When Cd2SnPbP4 (I-4) is calculated with r2SCAN (remark: doubtful: the gap is so narrow that the bands may be inverted), the harmonic mean of the directional hole effective masses is 0.066 m_e. We ran r2SCAN+SOC on aluminum on the magnesium site (Al_Mg) (11-fold site) in BaMg6Ag4 (P-6m2) (1 in every 18 substituted) and found that its DOS within ~0.4 eV of E_F is 0.498 states/eV per atom.